Computed values

side-chain bond scission in cyclo[C(C(C)(CH3))CHCC(C)CHCH]* to form cyclo[C(C(C)(CH2))CHCC(C)CHCH]* and H* on Ru(10-11) / RPBE//rev-vdW-DF2 (remark: not checked against measurements) / reaction energy relative to isolated adsorbed species, without coadsorbate interactions 0.34 eV
a-SiO2 with a surface OH coverage of 4.1 per nm², reaction O-H* + MoCp2H2 → O-MoH(C5H5)2* + H2 (MoCp2H2 = bis(cyclopentadienyl)dihydridomolybdenum) at a full inhibitor layer of (dimethylamino)trimethylsilane (bound by SiMe3(NMe2) + H* → SiC3H9* + C2H7N; 2.8 per nm²), 1.45 nm² cell, gas at 10 Pa / transition-state theory on HSE06-D3(BJ)//r2SCAN+rVV10 (remark: not checked against measurements; from a constrained structure, not a true saddle; one patch of a glass that a learned potential made; the slab has a lower form; with estimated vibrations) / base-10 logarithm of the unimolecular rate constant from the adsorbed state in s⁻¹ at 250 °C -24.0
the reaction AlH(N(CH3)2)* → Al(N(CH3)2)* + H* on Mo(110) / rev-vdW-DF2 / Al–H distance in the transition state, breaking bond 2.23 Å / TS imaginary mode frequency with a frozen slab (absolute value) 318 1/cm / net Bader charge on the adsorbate in the activated complex -0.19 e / zero-point energy correction to the forward activation energy -0.02 eV
amorphous Al2O3 with 7.2 OH per nm², Cl atom (bonded to W; one of 4 alike) of intact adsorbed WOCl4, coverage 0.90 per nm² / PBEsol ΔSCF on r2SCAN+rVV10 geometries (remark: its lab check passed, but had no case like this; one small patch, and a learned potential made the glass; the surface is metastable, as it has a lower form; a bond of the surface opens) / EB(Cl 2p3/2) (adsorbate-free surface E_vac = 0, calibrated to one experimental line) 204.10 eV
rutile TiO2 with 2 Al for Ti and 1 O vacancy in 16 formula units, lowest arrangement found, (101) film at +2% biaxial strain, space group P1, the ideal rutile cell's axes / PBEsol (remark: the same calculation in r2SCAN+rVV10 missed its lab check; the rutile cell can't hold a distortion that may lower it; for one orientation of the dopants; the cell is polar, so this may be a frozen ferroelectric's response; r2SCAN+rVV10 missed a lab check of how strain shifts anatase's soft mode; undoped rutile TiO2 comes out much too soft) / soft TO mode frequency for E ∥ a 80 1/cm / soft-mode frequency along the b axis 80 1/cm / wavenumber of the soft transverse optical phonon polarised along c 80 1/cm / fractional soft-mode contribution to ε_ion along a 0.23 / relative contribution of the soft mode to the lattice dielectric constant along b 0.35 / soft-mode fraction of the ionic dielectric tensor component ε_ion,cc 0.32
reaction HMe-amd* → Me-amd* + H* on Si-terminated CoSi2(111), HMe-amd: N,N'-dimethylacetamidine, Me-amd: N,N'-dimethylacetamidinate / rev-vdW-DF2 / N–H distance in the transition state, breaking bond 1.47 Å / TS imaginary mode frequency with a frozen slab (absolute value) 948 1/cm / net Bader charge on the adsorbate in the activated complex -0.46 e / zero-point energy correction to the forward activation energy -0.22 eV
ZB Ga0.75Sc0.25N containing 4.17% lutetium (cation basis), stress-free, one quasi-random Ga34Sc12Lu2N48 cell / PBEsol (remark: not checked against measurements) / cell parameter a 4.610 Å
interstitial hydrogen in amorphous indium gallium zinc oxide (In:Ga:Zn = 1:3:6), 154-atom sample no. 5, Fermi level at the conduction band minimum, against ½H2 / HSE06 (relaxed in HSE06) (remark: a learned potential made the glass; not checked against measurements; includes a lasting rearrangement of the glass) / formation energy at the energetically preferred site for a hydroxyl beside a pair of trapped electrons, net charge -1 0.34 eV
rhombohedral Pb2ZrTiO6 (R3m), interstitial N / G0W0 from r2SCAN + r2SCAN relaxation energies (remark: a lower state may be missing; the host's gap is unsure; not converged with the cell's size; not checked against measurements) / acceptor ionization energy (0/−1) 1.77 eV
bare Cu2O(111), ordered monolayer of the carboxylic acid C11H5F17O2 (R-COOH → RCOO* + H*, R = 1H,1H,2H,2H-perfluorodecyl, H* on a surface anion), 1.61 molecules per nm², 1 per cell / r2SCAN+rVV10 on rev-vdW-DF2 geometries (remark: this kind of calculation missed its lab check; such changes were mostly too negative; a non-stoichiometric surface may be more stable; protons moved, so the layer isn't quite the equation's product; includes a rearrangement of the surface; the reference surface relaxed to a lower form) / work function shift relative to the uncoated surface, from the vacuum potential step in the absence of band bending -0.31 eV
NEt3 adsorbed on amorphous Si3N4 with 4.3 NH2 and 4.3 NH per nm², coverage 0.86 per nm², intact / r2SCAN+rVV10 (remark: one small patch, and a learned potential made the glass; the surface is metastable, as it has a lower form) / substrate deformation energy E_def,sub 0.03 eV / E(adsorbate in adsorbed geometry) − E(relaxed free adsorbate) 0.04 eV / interaction energy between the deformed adsorbate and the deformed surface -0.74 eV / nonlocal vdW term of the adsorption energy -0.38 eV
gas-phase reaction Sn(iPr)Cl3 → SnCl3 + iPr / CCSD(T)//PBE0-D3(BJ) / bond dissociation enthalpy, ΔH_298 271.9 kJ mol⁻¹
gas-phase reaction RuOF4 → RuOF3 + F / a collision-limit estimate on PBE0-D3(BJ) with Lindemann falloff (remark: not checked against measurements) / upper-limit log10 k (k in s⁻¹) at 300 °C with 100 Pa of N2 as bath gas -8.5
α-quartz GeO2 (P3121), interstitial N, in the lowest form on its migration path / r²SCAN (remark: a rival form or path lies close; not checked against measurements) / defect relaxation volume in charge state -1 at EF = E_VBM 7.4 Å3 / Ω_rel for q = -1 with EF at the conduction-band minimum 0.7 Å3
rutile TiO2 with 1 Zn for Ti and 1 O vacancy in 12 formula units, lowest arrangement found, stress-free, space group Pm, the ideal rutile cell's axes a ≤ b, single domain at 0 K and fixed strain / PBEsol (remark: the same calculation in r2SCAN+rVV10 missed its lab check; a very soft mode makes the permittivity uncertain along one axis; the cell is polar, so this may be a frozen ferroelectric's response; undoped rutile TiO2 comes out much too soft) / minimum eigenvalue of the total (electronic + ionic) dielectric tensor 103 / middle eigenvalue of the static dielectric tensor 116 / static dielectric constant κ along the highest-permittivity principal axis 401
clean Cu(111) surface, reaction 2 CH3S* → (CH3S)2 at a full inhibitor layer of methanethiol (bound by MeSH → CH3S* + ½ H2; 6.1 per nm²), 1.48 nm² cell / r2SCAN+rVV10 (remark: this method missed its lab check on layers' densities and losses) / activation energy 1.85 eV / reaction energy before product desorption 1.83 eV / energy of reaction to the separated products 2.83 eV / by-product desorption energy 1.00 eV
antimony–tantalum neutral-atom pair in isolation, lowest electronic state found, relative to the separate atoms / scalar-relativistic Hartree-Fock (remark: not checked against measurements) / E_int at R = 0.4 Å 8188.7 eV / E_int at R = 0.45 Å 5642.6 eV / E_int at R = 0.5 Å 4011.4 eV / E_int at R = 0.6 Å 2185.5 eV / E_int at R = 0.7 Å 1253.9 eV / E_int at R = 0.8 Å 740.7 eV
a free-standing (-101) film of 8 cation layers cut from monoclinic (P21/c) ZrO2, 2×1 cell, bare / r2SCAN+rVV10 (remark: not checked against measurements) / E_surf (mean of both faces) 1.65 J/m² / relative energy with the bulk monoclinic (P21/c) phase set to zero 456.5 meV per cation / abs. face-to-face vacuum-level offset 0.00 eV
gas-phase reaction RuCl3 + H2 → RuHCl2 + HCl / r2SCAN-D4//PBE0-D3(BJ) (remark: not checked against measurements; the saddle lies below the separated products; oxidative addition wasn't searched) / single-step enthalpy of the transition state relative to separated reactants at 298 K 29.8 kJ mol⁻¹
the reaction SiHOCH(CH2N(CH3)2)(CH3)* → SiOCH(CH2N(CH3)2)(CH3)* + H* on Si-terminated NiSi2(111) / r2SCAN+rVV10//rev-vdW-DF2 (remark: the same calculation in rev-vdW-DF2 missed its lab check) / reaction barrier measured from the adsorbed reactant 0.32 eV
Si dangling bond back-bonded to three Si atoms near the interface of a Si(001)/SiO2/Hf0.5Zr0.5O2 stack, 0.6 Å into the Si from interface 1, the upper (001) face of Si against SiO2 / TASK (remark: one site in one model; the same calculation in HSE06 failed its lab check) / Et − Ev (0/-1), Si 0.51 eV
bond scission in a free OCH2CF3 molecule to form CF3 and HCHO, parent molecule: 2,2,2-trifluoroethoxyl radical / r2SCAN-D4//ωB97X-D3(BJ) (remark: not checked against measurements) / D_0 0.87 eV
ZrO2 (polar orthorhombic, No. 29) doped with Al and Ta on 6.25% and 6.25% of the cation sites respectively, stress-free, one quasi-random Zr28Al2Ta2O64 cell, uniform polarization reversal through the tetragonal structure / LDA (remark: not checked against measurements) / activation barrier for ferroelectric switching 28.0 meV per formula unit / energy of the switched state referenced to the as-built state, dopants staying on the same sites 3.0 meV per formula unit / ½ΔP on switching, c-axis component 51.8 μC/cm²
germanium dangling bond with two Ge neighbors and one O neighbor, near the interface between Ge(001) and SiO2, 0.6 Å into the Ge from interface 1, total charge 0, reaction: Ge• + H2 → Ge-H + H / r2SCAN + harmonic transition-state theory (remark: one path at one site in one model; the released atom ends up bonded, not free; only H's modes are counted; no tunnelling; not checked against measurements) / kH/kD for the forward reaction at 125 °C 4.2 / kH/kD for the forward reaction at 400 °C 2.8